Computed values

Formula; System; Theory; Remark; Quadrupolar coupling C_Q(²H) [MHz]; EFG asymmetry parameter η
amorphous InGaZnO4 of low density (5.24 g/cm³); "H atom (neighbours Zn at 1.53 Å (which has 3 O), In at 2.39 Å (6 O); nearest O at 2.49 and 2.52 Å) at an O vacancy holding one H (charge -1; as H on metal; the missing O was bonded to 2 In and 1 Zn; nearest metals In at 1.6 Å, In at 1.8 Å, Zn at 2.2 Å, Zn at 2.6 Å and In at 3.4 Å)"; LAK on r²SCAN geometries; "such values missed their lab check, which had only other elements; a learned potential made the glass; metals trap two of the electrons, and in HSE06 such forms are almost never as stable as charge +1"; 0.079; 0.13